{"compound": "CoSe2Cl2", "space_group": "P2/m", "method": "HSE06+D3", "largest atomic magnetic moment [μ_B]": 0.06, "net magnetization [T]": 0.03}
{"compound": "tetragonal PaSi₂Tc₂", "space_group": "I4/mmm, no. 139", "method": "r²SCAN", "remark": "the magnetic order is undecided", "largest atomic magnetic moment [μ_B]": 0.25, "net magnetization [T]": 0.06, "absolute value of the spin polarization at EF [%]": 12, "E(lowest non-FM order) − E(FM) [meV per magnetic atom]": 1}